Calculations on Pb2Nb2O7 (Fd-3m) with HSE06@PBE yield a calculated VBM–CBM gap of 2.52 eV.

With LDA, we obtain for orthorhombic MnFeCo$_3$Pt$_3$ (Pmmm) (remark: doubtful) a net spin moment of 1.04 μB/atom.

Calculations on tetragonal MgLaLuSe$_4$ (I4mm) with GGA-PBEsol yield an electron band mass of 0.54 m_e.

Calculations on orthorhombic GeSi$_2$O$_6$ (C222) ([001] axis strained uniaxially by +0.5%) with GGA-PBE yield an electron band mass of 0.54 m_e.

With CHGNet 0.3.0 (machine-learned potential), we obtain for tetragonal Sr$_4$MgHf$_3$O$_{10}$ (I-4m2) a lowest q = 0 optical phonon frequency ν$_{opt}$ (minus sign if imaginary) of -43.80 1/cm.

Calculations on orthorhombic Sn$_2$GeSiO$_8$ (Cmmm) with MACE-MPA-0 (machine-learned potential) yield a formation enthalpy of -1.97 eV per atom.

With GGA-PBE, we obtain for trigonal ZnMnSeS (P3m1) (+1.6% (0001) biaxial strain) a (0001) out-of-plane strain of -1.288 %.

Calculations on rhombohedral NaHP$_2$O$_6$ (R32) with GGA-PBEsol yield a crystallographic density D$_x$ of 4.133 g/cm3, an average distance from each atom to its closest neighbor of 1.717 Å, an a of 4.618 Å, a lattice parameter c of 11.88 Å and a ⟨d$_{NN}$⟩ (Na site, 3-fold coordination) of 1.988 Å.

With r²SCAN, we obtain for a nanosheet of W$_2$Se$_3$S (biaxial in-plane strain ε = +4.8%) (remark: doubtful) an ionization potential of 5.18 eV.

With GGA-PBEsol, we obtain for tetragonal Fe$_2$CoMn (P4/mmm) (remark: doubtful) a formation enthalpy of 0.02 eV per atom.

With GGA-PBE, we obtain for monoclinic Sc$_5$Al$_3$N$_8$ (Pm) a mean atomic volume of 10.4 Å3/atom.

Calculations on trigonal Pb$_2$CaI$_6$ (P3m1) with PBEsol+D3 yield an electron band mass of 0.33 m_e.